r2SCAN predicts that PdPtSi2 [Pmn21] has a phonon-limited resistivity at 300 K of 17.9 μΩ cm. SCAN+rVV10 predicts that Hg$_{2}$SnPbS$_{2}$ [No. 6] (remark: doubtful: this method may have relaxed the cell to another structure than the given one) has a volume of 27.2 Å³/atom. PET-OMat-S (machine-learned potential) predicts that Ta$_{3}$MoO$_{6}$ [No. 146] (remark: doubtful: the cell is unstable against strain in DFT) has an elastic constant C44 of 126.5 GPa and a Poisson's ratio (Hill average) of 0.429. HISS predicts that wurtz-kesterite Ag$_{2}$ZnSiS$_{4}$ (ε_[001] = -3%, uniaxial) has a calculated band gap of 3.59 eV. In experiments on unstrained Ag2ZnSiS4 (monoclinic, Pc), the band gap is 3.28 eV (direct).